Simulation summary

| compound | symmetry | system | method | volume [Å³ per atom] |
|---|---|---|---|---|
| 3R-MoSe₂ | R3m | +1.5% uniaxial strain along [1-100] | optB86b-vdW | 20.6 |